Simulation summary

BiHo₃K₄Te₈ in R3̄m was studied in r2SCAN+rVV10, where its m_n* parallel to the (001) plane equals 0.58 m₀ and its c-axis electron effective mass equals 0.86 m₀.
Cl₆CuTl₂V in P3̄m1 was studied in r2SCAN+U+rVV10, where its m_n* parallel to the (001) plane equals 2.4 m₀ and its c-axis electron effective mass equals 2.1 m₀.
CaFe2O4-type Al₂MgO₄ was studied in r²SCAN, where its b-axis electron effective mass equals 0.39 m₀, its electron m* (∥ a) equals 0.40 m₀ and its c-axis electron effective mass equals 0.41 m₀.
NaSn(C₂O₄)F·H₂O in P1̄ was studied in r2SCAN+rVV10, where its electron effective mass m_e* at 13° from the (001) normal equals 3.0 m₀, its m_e* at 25° from a equals 6.6 m₀ and its m_e* at 17° from b equals 14 m₀.
Within r²SCAN, monoclinic O₃RbTa is found to have a m_e* at 2° from a of 2.8 m₀, a b-axis electron effective mass of 5.0 m₀ and an electron effective mass m_e* at 2° from the (001) normal of 26 m₀.
EuGe₃H₂K₃O₁₀ in Pnma was studied in r²SCAN, where its electron m* (∥ a) equals 6.6 m₀ and its c-axis electron effective mass equals 10 m₀.
Within r2SCAN+rVV10, C5H14AsNO4 in P21 is found to have a b-axis electron effective mass of 0.80 m₀, a m_e* at 16° from a of 1.1 m₀ and an electron effective mass m_e* at 16° from the (001) normal of 2.8 m₀.
Within r²SCAN, Cu₂RbS₄V in Ama2 is found to have a c-axis electron effective mass of 2.7 m₀, a b-axis electron effective mass of 5.7 m₀ and an electron m* (∥ a) of 14 m₀.
Within r2SCAN+rVV10, Cs₃Er₂PrTe₆ in C2/m is found to have a b-axis electron effective mass of 0.41 m₀, an electron m* (∥ a) of 0.42 m₀ and an out-of-plane (⊥ ab) electron effective mass m* of 0.61 m₀.
Ba₂H₄Ni in C2/c was studied in r²SCAN, where its electron effective mass along a direction 22° from [001] equals 0.83 m₀, its effective mass of electrons at an angle of 13° to [101] equals 1.6 m₀ and its b-axis electron effective mass equals 1.7 m₀.
Within r²SCAN, OSTh in P4/nmm is found to have a m_n* parallel to the (001) plane of 0.42 m₀ and a c-axis electron effective mass of 1.0 m₀.
Ag₂Be₂F₇ in C2/m was studied in r²SCAN, where its b-axis electron effective mass equals 2.1 m₀.
Within r²SCAN, AgCaF₆Rh in P4₂nm is found to have a m_n* parallel to the (001) plane of 5.1 m₀ and a c-axis electron effective mass of 30 m₀.
BrMoO₄Tb in P1̄ was studied in r²SCAN, where its effective mass of electrons at an angle of 16° to [101] equals 1.3 m₀, its effective mass of electrons at an angle of 23° to [11̄1̄] equals 1.9 m₀ and its effective mass of electrons at an angle of 21° to [110] equals 1.9 m₀.
Na₂S₅SiTi in Cmc2₁ was studied in r²SCAN, where its electron m* (∥ a) equals 0.79 m₀ and its c-axis electron effective mass equals 6.8 m₀.
BaHgNpBr6 in P312 was studied in r2SCAN+rVV10, where its m_n* parallel to the (001) plane equals 15 m₀ and its c-axis electron effective mass equals 18 m₀.
Within r2SCAN+rVV10, LiBaYTe3 in Cmcm is found to have an electron m* (∥ a) of 0.28 m₀, a b-axis electron effective mass of 0.57 m₀ and a c-axis electron effective mass of 0.76 m₀.
Within r2SCAN+U, CoF₆LiRu in P3̄1c is found to have a c-axis electron effective mass of 7.1 m₀.
Within r2SCAN+rVV10, C₈H₆CdClN₃O₃S in P2₁ is found to have a b-axis electron effective mass of 8.6 m₀ and an electron effective mass at 12° from the normal to the bc plane of 30 m₀.
stranskiite (As₂CuO₈Zn₂) was studied in r²SCAN, where its electron m* (∥ a) equals 6.5 m₀.
Ca₂IN₂ in C2/c was studied in r²SCAN, where its b-axis electron effective mass equals 0.56 m₀, its electron effective mass along a direction 13° from [001] equals 1.7 m₀ and its electron effective mass at 13° from the normal to the bc plane equals 12 m₀.
Within r²SCAN, LaC6N9 in Cmcm is found to have an electron m* (∥ a) of 0.97 m₀, a b-axis electron effective mass of 1.7 m₀ and a c-axis electron effective mass of 1.8 m₀.
Within r2SCAN+rVV10, CdC₆O₄Cl₂·3H₂O in C2/c is found to have an electron effective mass m_e* at 7° from the (001) normal of 2.3 m₀, a m_e* at 7° from a of 9.9 m₀ and a b-axis electron effective mass of 22 m₀.
Within r²SCAN, BaO₁₁P₄ in P2₁/c is found to have a c-axis electron effective mass of 0.58 m₀, a b-axis electron effective mass of 0.59 m₀ and an electron effective mass perpendicular to the bc plane of 0.63 m₀.
Within r²SCAN, Ge₂O₇Tl₆ in P3̄ is found to have a m_n* parallel to the (001) plane of 0.33 m₀ and a c-axis electron effective mass of 0.81 m₀.
BBaCuGdO₅ in P4bm was studied in r²SCAN, where its m_n* parallel to the (001) plane equals 0.69 m₀ and its c-axis electron effective mass equals 36 m₀.
Within r2SCAN+rVV10, K2Ag2NpSe4 in C2/m is found to have a b-axis electron effective mass of 4.9 m₀, an electron effective mass at 5° from the normal to the bc plane of 5.6 m₀ and an electron effective mass along a direction 5° from [001] of 18 m₀.
Li₃NpSe₆V₂ in P1̄ was studied in r²SCAN, where its m_e* at 16° from b equals 12 m₀ and its electron effective mass at 8° from the normal to the bc plane equals 15 m₀.
Within r2SCAN+rVV10, ClH₂Li in Amm2 is found to have a b-axis electron effective mass of 0.79 m₀, an electron m* (∥ a) of 1.2 m₀ and a c-axis electron effective mass of 1.2 m₀.
Within r²SCAN, CaCdO₄Si in Pnma is found to have a c-axis electron effective mass of 0.41 m₀, a b-axis electron effective mass of 0.43 m₀ and an electron m* (∥ a) of 0.52 m₀.
Within r²SCAN, NdO₄Sb in P2₁/c is found to have a b-axis electron effective mass of 0.48 m₀, an electron effective mass m_e* at 6° from the (001) normal of 0.55 m₀ and a m_e* at 6° from a of 0.73 m₀.
NpRb₄S₈Tb₃ in R3̄m was studied in r2SCAN+rVV10, where its m_n* parallel to the (001) plane equals 0.48 m₀ and its c-axis electron effective mass equals 0.72 m₀.